Simulation summary

β-ZrF4 (100) facet, reaction Zr* + 4 F* + 3 Hacac(g) → Zr vacancy + ZrF(acac)3(g) + 3 HF(g) at a top Zr atom (originally bonded to 6 F), 1.54 nm² supercell by ωB97M-V//r²SCAN+rVV10 (remark: r2SCAN+rVV10 missed its lab check on which materials etch) -> overall reaction energy per atom removed 3.07 eV
CoCl2(10-14), reaction Co* + 2 Cl* + CH3OH(g) → Co vacancy + CoCl(OCH3)(g) + HCl(g) at a top Co atom (originally bonded to 5 Cl), 1.49 nm² cell by r²SCAN+rVV10 (remark: this method missed its lab check on which materials etch) -> overall reaction energy per atom removed 3.47 eV
a-HfO2 surface, F surface density 6.7 nm⁻², reaction Hf* + 4 F* + Zn(C2H5)2(g) → Hf vacancy + HfF3(C2H5)(g) + ZnF(C2H5)(g) at a top Hf atom (originally bonded to 5 F and 1 O), 1.19 nm² supercell by HSE06-D3(BJ)//r²SCAN+rVV10 (remark: r2SCAN+rVV10 missed its lab check on which materials etch; one patch of a glass that a learned potential made; the surface is metastable, as it has a lower form) -> overall reaction energy per atom removed 5.00 eV
bulk GaF3 [R-3c], etch reaction GaF3(s) + HCl(g) → GaF2Cl(g) + HF(g) by r²SCAN+rVV10 -> overall reaction energy per atom removed 2.51 eV
ZrF4 bulk [C2/c], etch reaction ZrF4(s) + THF(g) → ZrF4(THF)(g) by ωB97M-V//r²SCAN+rVV10 (remark: only r2SCAN+rVV10 has a lab check's verdict) -> overall reaction energy per atom removed 1.58 eV
fluorine-terminated bixbyite-type In2O3(111) with a F surface density of 3.4 nm⁻², reaction In* + 3 F* + 3 HCOOH(g) → In vacancy + In(HCOO)3(g) + 3 HF(g) at a top In atom (originally bonded to 3 O and 3 F), 1.78 nm² supercell by ωB97M-V//r²SCAN+rVV10 (remark: r2SCAN+rVV10 missed its lab check on which materials etch) -> overall reaction energy per atom removed 5.25 eV
F-covered monoclinic HfO2(-111), 18.3 F atoms/nm², reaction Hf* + 4 F* + 2 Hacac(g) → Hf vacancy + HfF2(acac)2(g) + 2 HF(g) at a top Hf atom (originally bonded to already come out onto the surface, 6.3 Å from its site, and has 6 F), reconstructed surface, 1.31 nm² cell by ωB97M-V//r²SCAN+rVV10 (remark: r2SCAN+rVV10 missed its lab check on which materials etch; the surface has many rebuilt forms, and lower ones may exist; the surface is metastable, as it has a lower form) -> overall reaction energy per atom removed 2.19 eV
SnF4(001), reaction Sn* + 4 F* + HCl(g) → Sn vacancy + SnF3Cl(g) + HF(g) at a top Sn atom (originally bonded to 6 F), 1.65 nm² cell by RPBE//r²SCAN+rVV10 (remark: r2SCAN+rVV10 missed its lab check on which materials etch) -> overall reaction energy per atom removed 1.08 eV
NiCl2(10-14), reaction Ni* + 2 Cl* + CF3COOH(g) → Ni vacancy + NiCl(CF3COO)(g) + HCl(g) at a top Ni atom (originally bonded to 5 Cl), 1.44 nm² cell by RPBE//r²SCAN+rVV10 (remark: r2SCAN+rVV10 missed its lab check on which materials etch) -> overall reaction energy per atom removed 1.89 eV
amorphous AlOF, reaction Al* + 3 F* + 3 H(Me2amd)(g) → Al vacancy + Al(Me2amd)3(g) + 3 HF(g) (Me2amd = N,N'-dimethylacetamidinate) at a top Al atom (originally bonded to 4 F and 2 O), in a rebuilt form of the surface, 1.39 nm² cell by r²SCAN+rVV10 (remark: this method missed its lab check on which materials etch; one site of one small amorphous model) -> overall reaction energy per atom removed 6.52 eV
LaF3 (0001), reaction La* + 3 F* + C2H6(g) → La vacancy + LaF2(C2H5)(g) + HF(g) at a top La atom (originally bonded to 9 F), 1.33 nm² supercell by r²SCAN+rVV10 (remark: this method missed its lab check on which materials etch) -> overall reaction energy per atom removed 9.09 eV
bulk Rh [Fm-3m], etch reaction Rh(s) + HCOOH(g) → Rh(HCOO)(g) + 0.5 H2(g) by rev-vdW-DF2//r²SCAN+rVV10 (remark: only r2SCAN+rVV10 has a lab check's verdict) -> overall reaction energy per atom removed 4.93 eV
fluorinated (0001)-oriented alpha-phase Al2O3, fluorine areal density 10.2×10¹⁴ cm⁻², reaction Al* + 3 F* + 2 SiCl4(g) → Al vacancy + AlFCl2(g) + 2 SiFCl3(g) at a top Al atom (originally bonded to 3 F and 3 O), reconstructed surface, 1.37 nm² cell by ωB97M-V//r²SCAN+rVV10 (remark: r2SCAN+rVV10 missed its lab check on which materials etch; the starting site has a lower form; the surface has many rebuilt forms, and lower ones may exist) -> overall reaction energy per atom removed 3.97 eV
HfF4 bulk [C2/c], etch reaction HfF4(s) + 2 Hacnac(g) → HfF2(acnac)2(g) + 2 HF(g) (acnac = 4-iminopent-2-en-2-olate) by rev-vdW-DF2//r²SCAN+rVV10 (remark: only r2SCAN+rVV10 has a lab check's verdict) -> overall reaction energy per atom removed 1.93 eV
ZnO bulk [P63mc], etch reaction ZnO(s) + 2 HCl(g) + 2 NH3(g) → ZnCl2(NH3)2(g) + H2O(g) by rev-vdW-DF2//r²SCAN+rVV10 (remark: only r2SCAN+rVV10 has a lab check's verdict) -> overall reaction energy per atom removed -1.70 eV
amorphous AlF3, reaction Al* + 3 F* + 2 H2(g) → Al vacancy + AlH2F(g) + 2 HF(g) at a top Al atom (originally bonded to 5 F), 1.39 nm² cell by HSE06-D3(BJ)//r²SCAN+rVV10 (remark: r2SCAN+rVV10 missed its lab check on which materials etch; one site of one small amorphous model) -> overall reaction energy per atom removed 7.04 eV
bulk MgCl2 [R-3m], etch reaction MgCl2(s) + 2 NH3(g) → MgCl2(NH3)2(g) by r²SCAN+rVV10 -> overall reaction energy per atom removed 0.26 eV
F-covered monoclinic ZrO2(-111), 18.0 F atoms/nm², reaction Zr* + 4 F* + CH3OH(g) → Zr vacancy + ZrF3(OCH3)(g) + HF(g) at a top Zr atom (originally bonded to already come out onto the surface, 6.4 Å from its site, and has 6 F), reconstructed surface, 1.33 nm² cell by HSE06-D3(BJ)//r²SCAN+rVV10 (remark: r2SCAN+rVV10 missed its lab check on which materials etch; the surface has many rebuilt forms, and lower ones may exist; the surface is metastable, as it has a lower form) -> overall reaction energy per atom removed 2.78 eV
(100) face of ZnCl2 in the δ phase, reaction Zn* + 2 Cl* + HNMe2(g) → Zn vacancy + ZnCl(NMe2)(g) + HCl(g) at a top Zn atom (originally bonded to 4 Cl), 1.82 nm² supercell by RPBE//r²SCAN+rVV10 (remark: r2SCAN+rVV10 missed its lab check on which materials etch) -> overall reaction energy per atom removed 2.43 eV
InF3(01-12), reaction In* + 3 F* + 2 SiCl4(g) → In vacancy + InFCl2(g) + 2 SiFCl3(g) at a top In atom (originally bonded to 6 F), 1.17 nm² cell by ωB97M-V//r²SCAN+rVV10 (remark: r2SCAN+rVV10 missed its lab check on which materials etch) -> overall reaction energy per atom removed 2.53 eV
anatase TiO2(101) fluorinated to 10.3 F per nm², reaction Ti* + 4 F* + CH4(g) → Ti vacancy + TiF3(CH3)(g) + HF(g) at a top Ti atom (originally bonded to 4 O and 2 F), 1.16 nm² supercell by RPBE//r²SCAN+rVV10 (remark: r2SCAN+rVV10 missed its lab check on which materials etch) -> overall reaction energy per atom removed 3.23 eV
BaF2 (111), reaction Ba* + 2 F* + HI(g) → Ba vacancy + BaFI(g) + HF(g) at a top Ba atom (originally bonded to 7 F), 1.48 nm² supercell by HSE06-D3(BJ)//r²SCAN+rVV10 (remark: r2SCAN+rVV10 missed its lab check on which materials etch) -> overall reaction energy per atom removed 5.33 eV
MgF2 (110), reaction Mg* + 2 F* + HCOOH(g) → Mg vacancy + MgF(HCOO)(g) + HF(g) at a top Mg atom (originally bonded to 5 F), 1.58 nm² supercell by r²SCAN+rVV10 (remark: this method missed its lab check on which materials etch) -> overall reaction energy per atom removed 5.76 eV
YF3 (010), reaction Y* + 3 F* + 2 SiCl4(g) → Y vacancy + YFCl2(g) + 2 SiFCl3(g) at a top Y atom (originally bonded to 8 F), 1.66 nm² supercell by ωB97M-V//r²SCAN+rVV10 (remark: r2SCAN+rVV10 missed its lab check on which materials etch) -> overall reaction energy per atom removed 5.65 eV